How well do first-principles methods describe 2H-PbI2 (P-3m1)?

Cohesive energy. Calculations give 2.74 eV/atom with r2SCAN+rVV10, 2.751 eV/atom with AFQMC on cohesion (with the RPA's size correction) and 2.54 eV/atom with r²SCAN. Experiment gives 2.02 eV per atom (heats of formation), 139.7 kcal/mol, or 2.019 eV per atom, 1.97 eV per atom and 140.5 kcal/mol, or 2.031 eV per atom (298 K).

Static dielectric constant. Calculations give 16.6 with r2SCAN+rVV10 and 16.57 with PBE+D3(BJ). Measurements give 20.8 (at 0.5 to 1 MHz).

Density. Calculations give 5.64 g/cm³ with r²SCAN, 5.943 g/cm³ with r2SCAN+D3(BJ), 6.1 g/cm³ with PBE+D3(BJ), 6.13 g/cm³ with vdW-DF-cx, 6.1 g/cm³ with vdW-DF3-opt2, 6.03 g/cm³ with r2SCAN+rVV10, 5.97 g/cm³ with HSEsol, 6.01 g/cm³ with rev-vdW-DF2 and 6.05 g/cm³ with optB86b-vdW. Measurements give 6.2 g/cm³ (hexagonal, layered).